First-principles data

ordered Hg₀.₂₅Zn₀.₇₅S (space group R3m), neutral zinc vacancy defect (site 6 of 6), 48-atom cell by LDA => maximum site-projected spin moment 0.016 μB
Ca4HfNb3N8 (space group R-3m), neutral H interstitial, 32-atom cell, from the pure elements by PBEsol => defect formation energy 1.07 eV
Ba₂YTaO₆ (space group I4/m) by r2SCAN => cell volume per atom 15.1 Å^3/atom
CaMnAsH (space group P4/nmm), neutral H vacancy, 32-atom cell by r2SCAN => mean outward displacement of first-shell atoms from the defect site 0.166 Å, maximum host-atom displacement Δr_max 0.168 Å
PbGe₂Br₆, neutral lead antisite on the germanium site in a sheet, 27-atom cell by LDA => CBM depth below vacuum 4.56 eV
SiTe, aluminum replacing silicon in a sheet, 1 in 18 by HSE06 (remark: doubtful) => workfunction 4.37 eV
Fe₂CoNi₄ (space group I4/mmm) by BEEF-vdW => DOS within ~0.2 eV of EF 1.231 states/eV per atom, spin polarization near the Fermi level -73.11 %, maximum site-projected spin moment 2.615 μB
HfTiN (space group P3m1) by PET-OMat-S (machine-learned potential) => cell volume per atom 14.1 Å^3/atom
RhCo₃ (space group P6₃/mmc) by PBEsol+DMFT => highest long-lived on-site d-electron moment in the paramagnetic (PM) phase 0.785 μB, maximum short-time (τ = 0) d-shell moment 1.653 μB
GdVO₄, (100)-cut slab, about 7 Å thick, with Se for the outermost O by HISS => magnetic moment 1.17 μB/atom
CaAg₂Ga (space group Pnma) by MACE-MPA-0 (machine-learned potential) => cell volume per atom 21.5 Å^3/atom
Zr2ZnAl (space group I4/mmm) by LDA => DOS within ~0.2 eV of EF 0.767 states/eV per atom, mean Fermi velocity ⟨vF⟩ 3.900 10⁵ m/s
Al₄CN₂O (space group I4̄2m), phosphorus replacing carbon, 1 in 5 by TASK (remark: doubtful) => net spin magnetisation per cell 0.475 μB, maximum site-projected spin moment 0.007 μB
CsNbCl6 (space group R-3m), Zr substituting for Nb, 1 in 4 by r2SCAN0 => computed largest energy gap near the Fermi level 3.051 eV, net spin magnetisation per cell 1 μB, maximum site-projected spin moment 0.122 μB
scheelite-type BaWO₄, gadolinium replacing tungsten, 1 in 4 by r2SCAN+SOC => computed largest energy gap near the Fermi level 2.657 eV, computed energy gap between occupied and unoccupied states 0.485 eV
Ti2V2Mn (space group I4/mmm), (110) surface, 8.5 Å film by PBEsol => surface energy σ 2.51 J m-2